{"formula": "tetragonal SrMgAg5", "sg": "No. 119", "xc": "PET-MAD-S 1.6 (machine-learned potential)", "B0 [GPa]": 60}
{"formula": "BaO4", "sg": "P2/m", "xc": "r2SCAN+D3(BJ)", "D_calc [g/cc]": 4.391, "mean nearest-neighbour (NN) spacing [Å]": 1.626, "a-axis length [Å]": 3.863, "lattice parameter b [Å]": 4.258, "unit cell dimension c [Å]": 4.762, "conventional-cell β [°]": 103.6}
{"formula": "hexagonal PbRhO3", "sg": "No. 194", "xc": "MS-B86bl", "remark": "doubtful: it includes the strain energy of another functional's geometry", "formation energy [eV/atom]": -0.62}
{"formula": "monoclinic Na4GaCl5", "sg": "No. 12", "case": "-2% (001) biaxial strain", "xc": "HSE06", "average volume per atom [Å3/atom]": 23.2}
{"formula": "3R-copper indium oxide", "case": "ε_[1-100] = -0.5%, uniaxial", "xc": "PBEsol", "lowest zone-centre optic mode frequency (negative when imaginary) [cm⁻¹]": 124.7}
{"formula": "wurtzite-derived zinc silicon nitride", "case": "strained +1.5% in shear between [001] and [100]", "experiment": "ZnSiN2 (Pna21): refractive index = 2.179 (film, at 676.4 nm, in the basal plane, TE min guided mode, assumed to be n_x)", "xc": "HSE06+BSE", "refractive index n at 589 nm with electron-hole interaction": 2.297}
{"formula": "Ca2MgNi4Al3", "sg": "P-4m2", "xc": "PBEsol", "average volume per atom [Å3/atom]": 17.0}
{"formula": "tetragonal SrZrO3", "sg": "I4/mcm", "case": "at 12 GPa", "xc": "HSE06", "calculated direct gap Eg,dir [eV]": 5.529}
{"formula": "ScAuLiAl", "sg": "F-43m", "xc": "HSE06", "B0 [GPa]": 98}
{"formula": "hexagonal Hf6NiGa2", "sg": "No. 189", "case": "[0001] axis strained by -1.5%, remaining dimensions unchanged", "xc": "SOGGA", "D(E) averaged from about 0.2 eV below to about 0.2 eV above EF [states/eV per atom]": 0.992, "uniaxial normal stress (compression negative) [GPa]": -3.308}
{"formula": "HgF", "sg": "Fm-3m", "xc": "HSE06+D3(BJ)", "remark": "doubtful: it includes the strain energy of another functional's geometry", "total energy with respect to the I4/mmm structure [meV per atom]": 486.4}
{"formula": "tetragonal LaPt5As", "sg": "No. 123", "xc": "WC", "remark": "doubtful: it includes the strain energy of another functional's geometry", "formation energy [eV/atom]": -0.56}
{"formula": "hexagonal CsTiI3", "sg": "No. 194", "case": "+2% (10-10) biaxial strain", "xc": "HSE12", "magnetic moment [Bohr magnetons per atom]": 0.40}
{"formula": "orthorhombic Nb3V5Pt", "sg": "No. 44", "xc": "PET-OMat-S (machine-learned potential)", "remark": "without LO-TO splitting", "top zone-centre optical mode [cm⁻¹]": 283}
{"formula": "tetragonal LiAgCrO4", "sg": "No. 82", "case": "using the LiAgMoO4 cell parameters", "xc": "PBEsol", "elastic constant C33 [GPa]": 54.17, "elastic constant C44 [GPa]": 18.35, "Poisson's ratio (Voigt–Reuss–Hill average)": 0.300, "longitudinal sound velocity vl (polycrystalline) [km s⁻¹]": 3.680, "transverse sound velocity vt of the polycrystalline aggregate [km s⁻¹]": 1.966, "elastic Debye temperature θD [K]": 262.9}
{"formula": "orthorhombic GaAlO3", "sg": "No. 36", "xc": "MACE-MPA-0+D3(BJ) (machine-learned potential)", "average volume per atom [Å3/atom]": 10.1}